First-principles data

[r²SCAN+rVV10] amorphous silicon tellurium oxide (Si/(Si+Te) = 0.43) (remark: a learned potential made the glass): density ρ = 4.346 g/cm^3, modulus of elasticity = 52.6 GPa, average coordination number of the cations = 4.08, mean bond distance = 1.822 Å, formation energy per atom (E_form) = -1.87 eV atom⁻¹
[r²SCAN with HSE06's shift] amorphous Ge–Sb–Se (31 at.% Ge, 24 at.% Sb and 45 at.% Se) (remark: a learned potential made the glass): refractive index at a wavelength of 1550 nm = 3.854
[DFT-r2SCAN] amorphous Si44H30C19O7 at 2.209 g/cm³ (remark: a learned potential made the glass): static dielectric constant = 9.05
[r²SCAN with HSE06's shift] amorphous LaZrTaOx (La:Zr:Ta = 55:32:13) (remark: a learned potential made the glass): calculated optical band gap (Tauc) = 5.06 eV, refractive index at a wavelength of 633 nm = 2.107
[DFT-r2SCAN] amorphous HfMgOx (Hf:Mg = 75:25) (remark: a learned potential made the glass): static dielectric constant = 17.8
[r²SCAN with HSE06's shift] amorphous Ge–As–Te–Se (19 at.% Ge, 27 at.% As, 40 at.% Te and 14 at.% Se) (remark: a learned potential made the glass; this method failed a lab check: Tauc gap, between like materials): calculated optical band gap (Tauc) = 0.729 eV
[r²SCAN with HSE06's shift] amorphous Al-Hf-La-O-N (cation ratio Al:Hf:La = 38:36:26, N/(N+O) = 0.2) (remark: a learned potential made the glass): calculated optical band gap (Tauc) = 4.17 eV, refractive index at a wavelength of 633 nm = 2.062
[r²SCAN with HSE06's shift] amorphous Ge–Si–Te (5 at.% Ge, 18 at.% Si and 77 at.% Te) (remark: a learned potential made the glass): refractive index at a wavelength of 1550 nm = 3.503
[a learned potential] amorphous Ge–As–Te (25 at.% Ge, 16 at.% As and 59 at.% Te): density ρ = 5.211 g/cm^3, atomic density = 29.77 atoms/nm³, average coordination number Z = 2.752
[DFT-r2SCAN] amorphous Al-Sr-O-N (cation ratio Al:Sr = 65:35, N/(N+O) = 0.31) (remark: a learned potential made the glass): static dielectric constant = 12.1
[r²SCAN+rVV10] amorphous Si-Al-Ca-O-N (cation ratio Si:Al:Ca = 62:26:12, N/(N+O) = 0.17) (remark: a learned potential made the glass): density ρ = 2.687 g/cm^3, modulus of elasticity = 101 GPa, average coordination number of the cations = 4.37, mean bond distance = 1.836 Å, formation energy per atom (E_form) = -2.70 eV atom⁻¹
[a learned potential] amorphous As24Ge11.5Te64.5: density ρ = 5.319 g/cm^3, atomic density = 29.49 atoms/nm³, average coordination number Z = 2.594
[r²SCAN+rVV10] amorphous Zr31Hf28Al25Mg16 oxynitride with 28% N (remark: a learned potential made the glass): density ρ = 6.110 g/cm^3, modulus of elasticity = 145 GPa, average coordination number of the cations = 5.40, mean bond distance = 2.065 Å, formation energy per atom (E_form) = -2.87 eV atom⁻¹
[r²SCAN+rVV10] amorphous titanium tellurium oxide (Te/(Ti+Te) = 0.5) (remark: a learned potential made the glass): density ρ = 4.739 g/cm^3, modulus of elasticity = 63.9 GPa, average coordination number of the cations = 4.71, mean bond distance = 1.932 Å, formation energy per atom (E_form) = -2.19 eV atom⁻¹
[r²SCAN+rVV10] amorphous As–Sb–Se (13 at.% As, 31 at.% Sb and 56 at.% Se) (remark: a learned potential made the glass): density ρ = 5.071 g/cm^3, modulus of elasticity = 19.2 GPa, average atomic coordination = 2.54, mean bond distance = 2.600 Å, formation energy per atom (E_form) = -0.138 eV atom⁻¹
[r²SCAN+rVV10] amorphous HfZrTaOx (Hf:Zr:Ta = 37:33:30) (remark: a learned potential made the glass): density ρ = 7.598 g/cm^3, modulus of elasticity = 120 GPa, average coordination number of the cations = 6.24, mean bond distance = 2.075 Å, formation energy per atom (E_form) = -3.47 eV atom⁻¹